DFT results

| Formula | Case | Method | Remark | Formation energy (against Ir(cod)Cp(g)) [eV] | Adsorption energy relative to that on the clean surface (positive = destabilized) [eV] |
|---|---|---|---|---|---|
| Ir(cod)Cp adsorbed on Ir(111) precovered with 5.6 CO per nm² | 1.61 nm² cell, cod: 1,5-cyclooctadiene | optB88-vdW//rev-vdW-DF2 | the same calculation in rev-vdW-DF2 missed its lab check on clean surfaces | -1.32 | -0.03 |